{"formula": "CoFeB₂", "sg": "No. 11", "xc": "GGA-PBEsol", "ΔEf [eV per atom]": -0.45}